{"compound": "cubic GaP", "system": "Co at an interstitial site", "method": "HSE06", "remark": "a lower state may be missing; this method missed its lab check on levels", "zero-phonon line for hole capture in charge state 0 [eV]": 1.85, "Franck–Condon shift for hole capture at charge 0 [eV]": 0.54, "emission peak energy for radiative hole capture in charge state 0 [eV]": 1.31, "emission bandwidth at 300 K for hole capture by a center of charge 0 [eV]": 0.40}
{"compound": "α-Si3N4", "space_group": "P31c", "system": "In on Si's site, on the 6c site with 4 N neighbours at a mean 1.74 Å", "method": "r2SCAN with HSE06 band edges + a polaron self-interaction correction", "remark": "a charge may not be stable; this method missed its lab check on levels", "zero-phonon line energy E_ZPL for capture of an electron by the defect with charge 0 [eV]": 5.13, "E_rel (e⁻ capture at q = 0) [eV]": 0.80, "average phonon energy ⟨ħω⟩ for electron trapping at a defect of charge 0 [meV]": 86, "Huang–Rhys factor (lower bound) for electron capture in the 0 charge state": 9.2, "classical electron capture barrier for charge state 0 [eV]": 5.90, "emission linewidth at 300 K for electron capture by the 0 charge state [eV]": 0.64}